Relaxed structures from a DFT study of the aqueous equilibrium [Sb(OH)6]⁻ + H3PO4 ⇌ [Sb(H2PO4)(OH)5]⁻ + H2O; ligand, in any protonation state: phosphate

They can include metastable forms and fragments. Learned potentials proposed many of the starting structures.

A dissolved species (7 H, 9 O, 1 P and 1 Sb atoms, charge -1, singlet), relaxed in B3LYP-D4 in a continuum of water:
18
pbc="F F F"
Sb -0.904 0.039 -0.276
O 0.992 0.771 -0.758
P 2.344 0.507 -0.038
O 3.518 1.202 -0.604
O 2.558 -1.069 -0.066
O 2.122 0.913 1.483
O -0.993 -0.321 -2.234
O 0.002 -1.752 0.026
O -1.619 1.889 -0.438
O -2.732 -0.663 0.12
O -0.471 0.448 1.663
H 1.668 -1.531 -0.007
H -1.839 -0.757 -2.436
H -0.224 -2.102 0.904
H -1.9 2.056 -1.353
H -2.697 -1.62 0.289
H 1.16 0.782 1.747
H -0.987 1.208 1.98

A dissolved species (7 H, 9 O, 1 P and 1 Sb atoms, charge -1, singlet), relaxed in B3LYP-D4 in a continuum of water:
18
pbc="F F F"
Sb -0.89 0.022 -0.365
O 0.996 0.757 -0.847
P 2.354 0.487 -0.138
O 3.529 1.156 -0.735
O 2.545 -1.091 -0.135
O 2.158 0.933 1.374
O -1.021 -0.312 -2.321
O 0.002 -1.786 -0.119
O -1.629 1.849 -0.658
O -2.635 -0.829 0.106
O -0.44 0.532 1.553
H 1.648 -1.547 -0.092
H -1.837 -0.806 -2.506
H -0.268 -2.187 0.724
H -1.65 2.333 0.184
H -3.33 -0.15 0.158
H -0.732 -0.165 2.165
H 1.2 0.803 1.652

A dissolved species (7 H, 9 O, 1 P and 1 Sb atoms, charge -1, singlet), relaxed in B3LYP-D4 in a continuum of water:
18
pbc="F F F"
Sb -0.905 0.069 -0.311
O 0.965 0.828 -0.815
P 2.315 0.663 -0.06
O 3.479 1.327 -0.686
O 2.556 -0.901 0.071
O 2.072 1.221 1.408
O -1.169 -0.434 -2.222
O 0.054 -1.704 -0.012
O -1.521 1.911 -0.737
O -2.677 -0.602 0.323
O -0.495 0.638 1.593
H 1.676 -1.389 0.102
H -0.891 -1.355 -2.356
H -0.286 -2.143 0.786
H -2.478 1.975 -0.58
H -3.134 -1.063 -0.4
H -0.68 -0.091 2.209
H 1.121 1.049 1.686

A dissolved species (7 H, 9 O, 1 P and 1 Sb atoms, charge -1, singlet), relaxed in B3LYP-D4 in a continuum of water:
18
pbc="F F F"
Sb -0.888 0.043 -0.37
O 0.988 -0.716 -0.86
P 2.281 -0.74 0.004
O 3.461 -1.365 -0.629
O 2.585 0.772 0.387
O 1.894 -1.491 1.35
O 0.093 1.644 0.422
O -2.687 0.781 0.089
O -0.693 -0.972 1.376
O -1.703 -1.631 -1.065
O -0.77 0.881 -2.176
H 1.721 1.28 0.481
H 0.916 -1.366 1.551
H -0.202 1.796 1.336
H -2.607 1.71 0.364
H -0.988 -0.427 2.125
H -1.807 -1.567 -2.029
H -1.592 1.367 -2.354

A dissolved species with 12 outer waters (31 H, 21 O, 1 P and 1 Sb atoms, charge -1, singlet), relaxed in B3LYP-D4 in a continuum of water:
54
pbc="F F F"
Sb -0.896 0.894 0.013
O 1.108 1.424 -0.226
P 2.296 1.103 0.713
O 3.613 1.589 0.226
O 2.325 -0.469 0.895
O 1.949 1.74 2.123
O -0.934 0.462 -1.918
O -0.208 -0.975 0.451
O -1.223 2.829 -0.324
O -2.834 0.443 0.259
O -0.708 1.319 1.996
H 1.401 -0.848 0.756
H -0.11 -0.01 -2.224
H -0.527 -1.247 1.346
H -2.142 3.064 -0.064
H -3.176 0.033 -0.575
H -0.884 0.509 2.525
H 0.964 1.666 2.294
O -3.435 -1.938 1.558
H -3.294 -1.041 1.174
H -3.188 -2.532 0.816
O -2.706 -3.307 -0.819
H -1.737 -3.354 -1.004
H -3.072 -4.156 -1.109
O -1.232 -1.299 2.98
H -2.075 -1.681 2.623
H -0.873 -1.941 3.61
O -3.344 -0.896 -2.134
H -2.449 -0.516 -2.282
H -3.172 -1.785 -1.751
O 1.171 -0.941 -2.855
H 2.067 -0.621 -2.587
H 0.997 -1.761 -2.35
O 0.015 -3.011 -1.254
H 0.578 -3.687 -0.846
H -0.038 -2.274 -0.589
O 3.691 0.06 -2.308
H 4.271 -0.665 -1.977
H 3.691 0.704 -1.573
O -3.892 3.003 0.726
H -3.748 2.042 0.585
H -3.474 3.167 1.603
O -2.374 3.207 3.071
H -1.729 2.557 2.694
H -1.884 4.042 3.12
O -0.387 3.741 -2.771
H -0.374 2.955 -3.336
H -0.705 3.404 -1.899
O 5.879 0.103 0.721
H 5.857 -0.178 1.648
H 5.072 0.66 0.604
O 5.39 -1.822 -1.168
H 5.6 -1.213 -0.416
H 4.893 -2.552 -0.769
